Computed values

Ru(0001)-(2×2)-O (0.25 ML, hcp sites), reaction Ru(dmbd)(CO)3 → C9H9O3Ru* + H* (by C-H scission, on the surface's metal atoms; Ru(dmbd)(CO)3 = tricarbonyl(2,3-dimethylbutadiene)ruthenium), 1.01 nm² surface unit cell
functional: r²SCAN+rVV10
remark: not checked against measurements
reaction energy from the separated reactants to the adsorbed products: -2.38 eV

SiH3OC(CH3)(CHC(CH3)(O))* → SiH2OC(CH3)(CHC(CH3)(O))* + H* on Mo(321)
functional: r²SCAN+rVV10//rev-vdW-DF2
remark: not checked against measurements; a lower, chelated state may have been missed
ΔEr (each adsorbed species calculated separately): -1.53 eV